Simulation summary

Calculations on a single Mo adatom on Cu(111) with Mo in a quarter of its top layer with transition-state theory on r2SCAN+rVV10 with PBEsol's prefactor (remark: not checked against measurements; functionals disagree on its spin; the added element's arrangement is assumed) yield a site-to-site jump frequency per path along the easiest direction at 25 °C of 35000 s⁻¹, a site-to-site jump frequency per path along the easiest direction at 100 °C of 1.5e+06 s⁻¹, a site-to-site jump frequency per path along the easiest direction at 250 °C of 1.1e+08 s⁻¹ and a site-to-site jump frequency per path along the easiest direction at 400 °C of 1.2e+09 s⁻¹. With transition-state theory on rev-vdW-DF2, we obtain for a single Pb adatom on bare RuAl(110) (remark: the same calculation in r2SCAN+rVV10 missed its lab check on barriers; the prefactor is assumed, and may be tenfold off) a site-to-site jump frequency per path along the easiest direction at 25 °C of 7600 s⁻¹, a site-to-site jump frequency per path along the easiest direction at 100 °C of 410000 s⁻¹, a site-to-site jump frequency per path along the easiest direction at 250 °C of 3.9e+07 s⁻¹ and a site-to-site jump frequency per path along the easiest direction at 400 °C of 4.8e+08 s⁻¹. Calculations on a single Ru adatom on Ru(0001) with 25% of the surface-layer atoms replaced by Sb with transition-state theory on r2SCAN+rVV10 with PBEsol's prefactor (remark: not checked against measurements; functionals disagree on its spin; the slab's magnetism may be an artefact; the added element's arrangement is assumed) yield a site-to-site jump frequency per path along the easiest direction at 25 °C of 670 s⁻¹ and a site-to-site jump frequency per path along the easiest direction at 100 °C of 56000 s⁻¹. Calculations on one adsorbed Mg atom on an Mo(100) substrate with transition-state theory on r2SCAN+rVV10 with PBEsol's prefactor (remark: this method missed its lab check on barriers; the slab's magnetism may be an artefact) yield a site-to-site jump frequency per path along the easiest direction at 25 °C of 110000 s⁻¹, a site-to-site jump frequency per path along the easiest direction at 100 °C of 3.9e+06 s⁻¹, a site-to-site jump frequency per path along the easiest direction at 250 °C of 2.3e+08 s⁻¹ and a site-to-site jump frequency per path along the easiest direction at 400 °C of 2.2e+09 s⁻¹.